Compound & Space group & Case & Functional & Result \\
\hline
lithium nickel germanide Li3Ni4Ge2 & P-3m1, trigonal & element: Li & r2SCAN & lithium binding energy (weakest-bound atom) 0.64 eV; voltage to remove the most loosely bound lithium atom 0.64 V; V(pristine) − V(with one vacancy) for the most weakly bound Li atom 1.0 Å^3 \\
lithium tin silicide Li9Sn2Si & Pm, monoclinic & element: Li & r2SCAN & lithium binding energy (weakest-bound atom) 0.62 eV; voltage to remove the most loosely bound lithium atom 0.62 V; V(pristine) − V(with one vacancy) for the most weakly bound Li atom -0.2 Å^3; M_tot(cell with one Li atom removed) − M_tot(pristine cell) 0.00 μB \\